Within r2SCAN, SSeTi in Pnma is found to have a bulk modulus of 29 GPa. Within PET-MAD-S 1.6 (machine-learned potential), Zr2CTe in P63/mmc is found to have a bulk modulus of 130 GPa. Within r2SCAN, Ga$_2$Ru$_3$Sr in P6/mmm (remark: doubtful) is found to have a bulk modulus of 136 GPa. Within PBEsol, BaCd$_2$LaSn$_2$ in P-3m1 is found to have a bulk modulus of 41 GPa. TiSi2-type Al$_2$Ru (pressure: 2 GPa) was studied in PBEsol, where its bulk modulus equals 189 GPa. NbNi$_2$Si$_2$ in I4/mmm was studied in PET-OMat-S (machine-learned potential), where its bulk modulus equals 190 GPa. ZrVP in I4/mmm was studied in PBEsol, where its bulk modulus equals 187 GPa. AlHSSi$_2$ in P3m1 was studied in rev-vdW-DF2, where its bulk modulus equals 32 GPa.